Simulation summary

hexagonal Sc$_{3}$TiC$_{2}$ (space group P6$_{3}$/mmc); DFT (r2SCAN); ΔE$_{f}$: -0.55 eV/atom
L10 MnGa (space group P4/mmm); OFR2; ΔE$_{f}$: -0.18 eV/atom
cubic KLa$_{2}$Sb$_{3}$O$_{11}$ (space group Pn$\bar{3}$); DFT (r2SCAN); ΔE$_{f}$: -2.28 eV/atom
LiTi16Ta5C14O9 (space group Cm); DFT (r2SCAN); ΔE$_{f}$: -1.65 eV/atom
PbCu16Be7Ge8Te32 (space group P-4); DFT (PBEsol); ΔE$_{f}$: -0.10 eV/atom
orthorhombic Y$_{3}$Pa$_{3}$Ge$_{2}$Si$_{9}$ (space group Imm2); DFT (r2SCAN); ΔE$_{f}$: -0.59 eV/atom
Na2W4O13 (space group P-1); DFT (r2SCAN); ΔE$_{f}$: -2.33 eV/atom [expt.: formation enthalpy -4157.6 kJ/mol (298 K)]
triclinic Hf$_{3}$TiO$_{8}$ (space group P$\bar{1}$); DFT (r2SCAN); ΔE$_{f}$: -3.65 eV/atom
rhombohedral Mg$_{3}$SiTe (space group R$\bar{3}$m); r²SCAN+rVV10; ΔE$_{f}$: -0.49 eV/atom
cubic Sr3AsBr3 (space group Pm-3m, no. 221); DFT (r2SCAN); ΔE$_{f}$: -2.11 eV/atom
orthorhombic Rh$_{5}$IrAs$_{3}$ (space group Imm2); DFT (r2SCAN); ΔE$_{f}$: -0.45 eV/atom
CaFeB4 (space group Pbam); DFT (r2SCAN); ΔE$_{f}$: -0.35 eV/atom
orthorhombic MgBe$_{4}$Se$_{2}$S$_{3}$ (space group Imm2); r²SCAN+rVV10; ΔE$_{f}$: -1.17 eV/atom
fluorite CdF2 (space group Fm-3m); r²SCAN+rVV10; ΔE$_{f}$: -2.53 eV/atom [expt.: formation enthalpy -164.9 kcal/mol (298 K)]
orthorhombic NaMg$_{2}$AlO$_{4}$ (space group Pmn2$_{1}$); hybrid DFT (HSE06); ΔE$_{f}$: -2.68 eV/atom
BiScO3 (space group Pnma); DFT (r2SCAN); ΔE$_{f}$: -2.49 eV/atom
tetragonal Zr$_{2}$CoGa$_{8}$ (space group P4/mmm); DFT (r2SCAN); ΔE$_{f}$: -0.44 eV/atom
orthorhombic Mn$_{2}$NbGa (space group Cmcm); DFT (r2SCAN); ΔE$_{f}$: -0.19 eV/atom
rhombohedral Ag$_{4}$Zn$_{4}$Sn$_{3}$O$_{12}$ (space group R3m); hybrid DFT (HSE06); ΔE$_{f}$: -1.16 eV/atom
VP2O7 (space group P212121); DFT (r2SCAN); ΔE$_{f}$: -2.40 eV/atom
orthorhombic Pd$_{2}$TlPb$_{3}$ (space group Fmm2); DFT (r2SCAN); ΔE$_{f}$: -0.20 eV/atom
MoO3 (space group P2/c); DFT (r2SCAN); ΔE$_{f}$: -2.07 eV/atom [expt.: MoO3 (Pnma): formation enthalpy -176.5 kcal/mol (291 K)]
orthorhombic LiAgF$_{4}$ (space group Cmc2$_{1}$); r²SCAN+rVV10; ΔE$_{f}$: -1.89 eV/atom
monoclinic Hf$_{3}$NiAl$_{8}$ (space group C2/m); DFT (r2SCAN); ΔE$_{f}$: -0.47 eV/atom
Zr2ON2 (space group Ibca); DFT (r2SCAN); ΔE$_{f}$: -2.40 eV/atom
hexagonal Hg$_{2}$Zn (space group P6$_{3}$/mmc); r²SCAN+rVV10; ΔE$_{f}$: 0.10 eV/atom
monoclinic Cu$_{16}$B$_{16}$PoS$_{31}$ (space group P2); r²SCANh; ΔE$_{f}$: -0.44 eV/atom
orthorhombic Ti$_{3}$B$_{2}$O (space group Cmmm); DFT (r2SCAN); ΔE$_{f}$: -1.53 eV/atom
CsGeBr3 (space group P212121); HSE06+D3; ΔE$_{f}$: -1.21 eV/atom
monoclinic Fe$_{4}$Pd$_{5}$B (space group Cm); DFT (r2SCAN); ΔE$_{f}$: -0.04 eV/atom
tetragonal LuGe$_{2}$ (space group I4$_{1}$/amd); DFT (r2SCAN); ΔE$_{f}$: -0.58 eV/atom
tetragonal Ta$_{4}$Rh$_{7}$Pt$_{9}$ (space group P4/mmm); DFT (r2SCAN); ΔE$_{f}$: -0.59 eV/atom